Computed values

Pt substituting for Co in Ru2IrCo (P-6m2) (12.5% Pt) was studied in DFT (r2SCAN) (remark: doubtful), where its net spin moment of the cell equals 12.24 μB and its largest spin moment on one atom equals 1.768 μB.
Within DFT (r2SCAN), the point defect Ga_Si (site 3 of 3) in Si4Ta3Ti3 (C2) (1 out of 12) is found to have a substitution energy of 0.74 eV.
Within DFT (PBEsol), the neutral point defect V_Sb (4-fold site) in NiRh4Sb3Sr2 (P-4m2) (supercell of 30 atoms) is found to have a density of states within about 0.4 eV of the Fermi level of 0.851 states/eV per atom, a spin polarisation near the Fermi level of -5.08 %, a net spin moment of the cell of 1.107 μB and a largest spin moment on one atom of 0.332 μB.
Within DFT (PBEsol), the point defect Cu_Ta in M-type GdO4Ta (1 out of 4) is found to have a net spin moment of the cell of 26.04 μB and a largest spin moment on one atom of 6.849 μB.
Within DFT (PBEsol), the neutral point defect V_N (site 2 of 4) in CN4NbZr4 (R3m) (30-atom simulation cell, with respect to the elemental phases) (remark: doubtful: it relaxed to a cell whose proportions differ from the given one's by over 8%) is found to have a defect formation energy of 3.37 eV.
Fe2Co3Ga (P-3m1) was studied in DFT-LDA (remark: doubtful: it includes the strain energy of another functional's geometry), where its energy of formation equals -0.12 eV/atom.
Within DFT (PBEsol), Lu substituting for Ru in RuB2 (Pmmn) (1 in 8) is found to have a substitution energy of 1.85 eV.
Within MACE-MPA-0 (machine-learned potential), AsTaTe (Immm) is found to have an energy of formation of -0.42 eV/atom.
A (110) film of BaCa2Mg (≈12-Å-thick layer, indices in the ordered crystal's lattice basis) was studied in hybrid DFT (HSE06), where its theoretical band gap equals 0.00 eV.
A (001) film of Ta4NbC5 (about 9 Å thick, with Ti for the outermost Ta) was studied in DFT (PBEsol), where its density of states within about 0.2 eV of the Fermi level equals 0.200 states/eV per atom.
Within hybrid DFT (HSE06), InN3Sc2(001) surface (Cmcm) (4.5 Å slab) is found to have a surface energy of 1.07 J/m2.
Within DFT (PBEsol), CoNbGe2 (P4/nmm) is found to have a density of states within about 0.4 eV of the Fermi level of 0.644 states/eV per atom.
Within DD-PBE0, the neutral point defect V_S in AtBiS (P2_1/m) (supercell of 24 atoms) is found to have a theoretical widest gap near the Fermi level of 1.366 eV and a theoretical gap between filled and empty levels of 1.366 eV.
O8Re2V (P-3m1) was studied in rev-vdW-DF2 (remark: doubtful), where its energy of formation equals -1.79 eV/atom.
AgRu5Sc6(001) surface (Immm) (6.7 Å slab) was studied in vdW-DF2, where its density of states within about 0.2 eV of the Fermi level equals 0.938 states/eV per atom.
Within r2SCAN+SOC, LaPdRuSi2(100) surface (I-4m2) (6.2 Å slab) is found to have a density of states within about 0.2 eV of the Fermi level of 0.679 states/eV per atom.
Within optB86b-vdW, a sheet of Br6InRh (C2) (1-layer) is found to have an electron affinity of 4.76 eV.
Within r2SCAN+SOC, IrLuSn(10-10) surface (P-62m) (6.4 Å slab) (remark: doubtful: it includes the strain energy of another functional's geometry) is found to have a surface energy of 1.59 J/m2.
GaGeLaPd2(100) surface (P4/nmm) (4.3 Å slab) was studied in DFT (PBEsol), where its work function equals 3.84 eV.
Within DFT (r2SCAN), OsRuTe4 (P2/m) is found to have an energy of formation of -0.27 eV/atom.
A sheet of CDW phase of 1T-Se2Ti (1-layer) was studied in rev-vdW-DF2, where its mean distance to the nearest neighbour equals 2.509 Å, its height between the outermost atoms equals 3.119 Å and its lattice constant a equals 7.021 Å.
Within DFT (PBEsol), Pd7Te (Fm-3m) is found to have a Poisson's ratio (Hill average) of 0.406.
Within optB88-vdW, the point defect Pt_Pd in Nb6PdV (I4/mmm) (1 out of 4) is found to have a density of states within about 0.4 eV of the Fermi level of 1.036 states/eV per atom.
Within DFT (PBEsol), Li substituting for Au in AuCu3 (Pmmm) (1 in 8) is found to have a substitution energy of -0.30 eV.